DFT results

crystal  case  functional  remark  result
reaction N2H4* → 2 NH2* on Rh(211) precovered with 1.7 (MeCp) per nm²  cell cross-section 1.78 nm^2  r2SCAN+rVV10//rev-vdW-DF2  the same calculation in rev-vdW-DF2 missed its lab check on clean surfaces' barriers; the layer has a lower arrangement that the search missed; any barrier to entering the layer is left out; the slab's lower magnetic state isn't used  transition-state energy relative to the gas-phase reactant -1.19 eV
reaction AlH(CH<sub>3</sub>)<sub>2</sub>* → AlH(CH<sub>3</sub>)* + CH<sub>3</sub>* on Al/Ir-terminated IrAl(110) precovered with 9.8 F per nm²  cell cross-section 1.02 nm^2  RPBE//rev-vdW-DF2  the layer has a lower arrangement that the search missed; the saddle has no imaginary mode on a rigid slab; the surface itself rearranges; the layer rearranges into a higher form than its reference, and a lower one may exist; the search may have missed a lower arrangement of the layer; may include a further rebuilding of the surface  transition-state energy relative to the gas-phase reactant -2.72 eV
reaction Ru(dmbd)(CO)3* → Ru(CO)3* + dmbd* on Ru(10-15) precovered with 1.2 dmbd per nm²  1.69 nm² cell, dmbd: 2,3-dimethylbutadiene  optB88-vdW//rev-vdW-DF2  the same calculation in rev-vdW-DF2 missed its lab check on clean surfaces' barriers  transition-state energy relative to the gas-phase reactant -3.76 eV
elementary step SiH<sub>3</sub>CH<sub>3</sub>* → CH<sub>3</sub>* + SiH<sub>3</sub>* on the Si-terminated tetragonal MoSi<sub>2</sub>(112) slab bearing 16.9 F per nm²  cell cross-section 1.24 nm^2  RPBE//rev-vdW-DF2  the layer has a lower arrangement that the search missed; the surface itself rearranges; the layer rearranges into a higher form than its reference, and a lower one may exist; may include a further rebuilding of the surface  transition-state energy relative to the gas-phase reactant 4.55 eV
the reaction Ir(hfac)(CO)2* → Ir(hfac)(CO)* + CO* on Ir(211) precovered with 5.5 CH3 per nm²  1.82 nm² cell, hfac: hexafluoroacetylacetonate  RPBE//rev-vdW-DF2  the saddle has no imaginary mode on a rigid slab; the top lies below the separated reactants or products  transition-state energy relative to the gas-phase reactant 0.94 eV; transition-state energy relative to that on the clean surface, both referenced to the gas phase 2.58 eV
cyclo[CH<sub>2</sub>CH<sub>2</sub>CH<sub>2</sub>CH<sub>2</sub>CH<sub>2</sub>]* -> cyclo[CH<sub>2</sub>CH<sub>2</sub>CH<sub>2</sub>CH<sub>2</sub>CH]* + H* on Al-terminated Ni<sub>2</sub>Al<sub>3</sub>(10-11)  -  RPBE//rev-vdW-DF2  -  transition-state energy relative to the gas-phase reactant 1.28 eV
MoO<sub>2</sub>Br<sub>2</sub>(ads) → MoO<sub>2</sub>Br(ads) + Br(ads) on Mo(321) at a CO precoverage of 7.2 nm⁻²  cell cross-section 1.11 nm^2  r2SCAN+rVV10//rev-vdW-DF2  the same calculation in rev-vdW-DF2 missed its lab check on clean surfaces' barriers; the saddle has no imaginary mode on a rigid slab; the layer rearranges into a higher form than its reference, and a lower one may exist  transition-state energy relative to the gas-phase reactant -4.34 eV
the reaction Ti(CH3)2Cp2* → Ti(CH3)2(Cp)* + (Cp)* on Si-terminated C54-TiSi2(111) precovered with 8.8 Si per nm²  1.82 nm² cell  RPBE//rev-vdW-DF2  the search may have missed a lower arrangement of the layer  transition-state energy relative to the gas-phase reactant 1.88 eV